Calculated properties

amorphous In-Ga oxide (In:Ga = 2:1), O atom (of a hydroxyl; neighbours In at 2.09 Å (which has 5 O), In at 2.12 Å (6 O); H at 0.981 Å; 0.98 Å from the defect) at an O vacancy holding two H (charge +2; as one H on metal and a hydroxyl; the missing O was bonded to 2 In and 2 Ga; nearest metals Ga at 1.9 Å, In at 2.2 Å, In at 2.3 Å, Ga at 3.3 Å and Ga at 3.5 Å) by HSE06 ΔSCF on r²SCAN geometries (remark: a learned potential made the glass; without the cell's charged background, about 0.2 eV higher per unit of positive charge) -> core-electron binding energy shift ΔCEBE of O 1s from the O mean in the defect-free film 1.42 eV
amorphous oxide with a metal composition of In:Ga:Zn = 10:1:1, In atom (neighbours O at 1.98, 1.99, 2.08 and 2.10 Å; nearest metal In at 3.20 Å; 5.45 Å from the defect) at an O vacancy holding one H (charge 0; as H on metal; the missing O was bonded to 2 In and 1 Ga; nearest metals Ga at 2.1 Å, In at 2.4 Å, In at 2.8 Å, In at 3.2 Å and In at 3.5 Å) by LAK on r²SCAN geometries (remark: a learned potential made the glass; it may ionize in a larger cell; this form is never the stable one in HSE06) -> s-channel spin population in the atom's projector augmented-wave sphere 0.002 electrons, p-orbital spin population in the atom's PAW sphere -0.002 electrons, d-orbital spin population in the atom's PAW sphere 0.000 electrons
monoclinic HfO2, Ta-C pair (TaHf–CO), charge 0, spin 1/2, on the O site with 4 Hf at a mean 2.20 Å, about C1 symmetry, nucleus: Hf with 6 O at 2.03 to 2.29 Å and 1 C at 2.25 Å, 2.25 Å from the atom with the most spin by HSE06 (remark: hardly checked against measurements for such a metal; this charge is never the stable one; the isotropic part lacks core polarization) -> isotropic hyperfine coupling constant of ¹⁷⁷Hf 33.2 MHz, ¹⁷⁷Hf anisotropic hyperfine parameter b (A∥ = a + 2b) 4.89 MHz
a (111) superlattice of perovskite CaTiO3 and CaZrO3, 2 and 2 cation planes in turn, stress-free by r²SCAN+rVV10 (remark: not checked against measurements) -> E_form from 0.5 perovskite-type CaTiO3 and 0.5 perovskite-type CaZrO3 79.1 meV per formula unit
rhombohedral perovskite LaAlO3, F at the O position (FO) by r2SCAN -> number of unpaired electrons in the +1 charge state 0.0, number of unpaired electrons in the 0 charge state 1
zircon-type HfSiO4, W at the Hf position (WHf) by HSE06 -> nearest-neighbor W-O distance (charge state -1) 2.10 angstrom, off-centre displacement of the W atom at charge -1 0.34 angstrom, nearest-neighbor W-O distance (charge state -4) 2.09 angstrom, off-centre displacement of the W atom at charge -4 0.71 angstrom
CH3 adsorbed on Si-terminated tetragonal MoSi2(112) precovered with 2.4 (CH3)3CN per nm², 1.65 nm² cell by RPBE//rev-vdW-DF2 (remark: the same calculation in rev-vdW-DF2 missed its lab check on clean surfaces) -> adsorption energy ΔE_ads (exothermic negative) -1.83 eV
a-Ga-Zn-O (cation ratio Ga:Zn = 5:1), Zn atom (bonded to 4 O; 3.41 Å from the defect) at an O vacancy (charge 0; the missing O was bonded to 2 Ga and 1 Zn; nearest metals Ga at 1.4 Å, Ga at 1.6 Å, Zn at 2.3 Å, Ga at 2.8 Å and Ga at 3.2 Å) by r2SCAN (remark: not checked against measurements; a learned potential made the glass; with the core hole its sign may differ) -> initial-state Zn 1s core-level binding energy shift relative to the Zn average in the defect-free film 0.60 eV, initial-state Zn 1s core-level shift (CLS) from the same atom's binding energy in the pristine structure -0.09 eV